Simulation summary

Sr12Au6Al (Im-3)
functional: DFT (r2SCAN)
elastic constant C11: 39.3 GPa
elastic constant C12: 12.9 GPa
elastic constant C44: 5.5 GPa

BaRuV2O8 (C2/m)
functional: DFT (r2SCAN)
elastic constant C44: 37.4 GPa
elastic constant C55: 25.4 GPa
elastic constant C66: 28.3 GPa
elastic constant C15: -16.1 GPa
elastic constant C25: -11.8 GPa
elastic constant C35: -7.9 GPa

CrMo2S4 (C2/c, No. 15)
functional: DFT (r2SCAN)
elastic constant C44: 37.5 GPa
elastic constant C55: 69.3 GPa
elastic constant C66: 67.8 GPa
elastic constant C15: 1.3 GPa
elastic constant C25: 9.9 GPa
elastic constant C35: 3.7 GPa

Ca2HfPt7P3 (I-4m2)
functional: DFT (r2SCAN)
elastic constant C11: 234 GPa
elastic constant C12: 119 GPa
elastic constant C13: 130 GPa
elastic constant C33: 254 GPa
elastic constant C44: 60.2 GPa
elastic constant C66: 49.3 GPa

YRuPd2Ga4 (R-3m, No. 166)
functional: DFT (r2SCAN)
elastic constant C11: 227 GPa
elastic constant C12: 109 GPa
elastic constant C13: 73.5 GPa
elastic constant C33: 140 GPa
elastic constant C44: 54.8 GPa
elastic constant C14: -29.9 GPa

CrF5 (P21)
functional: r²SCAN+U+rVV10
elastic constant C11: 43.9 GPa
elastic constant C12: 5.5 GPa
elastic constant C13: 7.5 GPa
elastic constant C22: 21.2 GPa
elastic constant C23: 8.8 GPa
elastic constant C33: 29.5 GPa

ScTi4Rh5 (P4/mmm, No. 123)
functional: DFT (r2SCAN)
elastic constant C11: 209 GPa
elastic constant C12: 137 GPa
elastic constant C13: 177 GPa
elastic constant C33: 236 GPa
elastic constant C44: 55.4 GPa
elastic constant C66: 52.2 GPa

Rh2Ir3 (I4/mmm, No. 139)
functional: DFT (r2SCAN)
elastic constant C11: 639 GPa
elastic constant C12: 153 GPa
elastic constant C13: 232 GPa
elastic constant C33: 547 GPa
elastic constant C44: 241 GPa
elastic constant C66: 167 GPa

In3BiTe (P21/m, No. 11)
functional: r²SCAN+rVV10
elastic constant C46: 0.2 GPa

YNiPt (Imma, No. 74)
functional: DFT (r2SCAN)
elastic constant C11: 246 GPa
elastic constant C12: 89.0 GPa
elastic constant C13: 130 GPa
elastic constant C22: 273 GPa
elastic constant C23: 110 GPa
elastic constant C33: 220 GPa

Mg3In2Al (Cmmm, No. 65)
functional: DFT (r2SCAN)
elastic constant C11: 91.2 GPa
elastic constant C12: 28.8 GPa
elastic constant C13: 31.9 GPa
elastic constant C22: 89.3 GPa
elastic constant C23: 32.0 GPa
elastic constant C33: 94.4 GPa

MgZr2Au (P4mm, No. 99)
functional: DFT (r2SCAN)
elastic constant C11: 141 GPa
elastic constant C12: 37.5 GPa
elastic constant C13: 70.7 GPa
elastic constant C33: 118 GPa
elastic constant C44: 64.2 GPa
elastic constant C66: 32.8 GPa